DFT results

Task: estimate the rev-vdW-DF2 result for H2 adsorbed on Ru(0001) precovered with 1.3 (Cp) per nm² (1.59 nm² cell).
Answer: q_ads (Bader) -0.08 e, adsorption-induced work function change -0.08 eV and highest harmonic vibrational frequency of the adsorbate 2127 cm⁻¹

Task: estimate the rev-vdW-DF2 result for RhCl(PF3)2 adsorbed on Rh(111) already carrying 12.7 H adatoms per square nanometre (in-plane cell area 1.57 nm²).
Answer: q_ads (Bader) -0.21 e, adsorption-induced work function change 0.15 eV and highest harmonic vibrational frequency of the adsorbate 852 cm⁻¹

Task: estimate the rev-vdW-DF2 result for SiF2 adsorbed on Mo(110) precovered with 10.7 O per nm² (1.12 nm² cell) (remark: the layer rearranges into a higher form than its reference, and a lower one may exist; the layer has a lower arrangement that the search missed).
Answer: q_ads (Bader) -0.28 e, adsorption-induced work function change 0.38 eV and highest harmonic vibrational frequency of the adsorbate 881 cm⁻¹

Q: What does r²SCAN+rVV10 give for Ga(tBu)3 adsorbed on α-cristobalite SiO2(101) with 4.9 single silanols per nm² (intact molecule, surface coverage 0.61 nm^-2)?
A: The adsorbate net charge from Bader analysis is 0.01 e and the change in vacuum level on adsorption is 0.08 eV.

Task: estimate the r²SCAN+rVV10 result for Br2 adsorbed on silicon (100)-(2×1) terminated with one H per dimer atom (intact molecule, surface coverage 0.85 nm^-2) (remark: at best metastable, as a reacted form is lower in r2SCAN+rVV10).
Answer: adsorbate net charge from Bader analysis -0.13 e and change in vacuum level on adsorption 0.36 eV

Task: estimate the rev-vdW-DF2 result for cyclo[C(CHC)CCCHCH] adsorbed on Ir(111).
Answer: q_ads (Bader) -0.56 e, change in work function due to adsorption of one adsorbate per 1.03 nm² -1.07 eV and highest harmonic vibrational frequency of the adsorbate 3127 cm⁻¹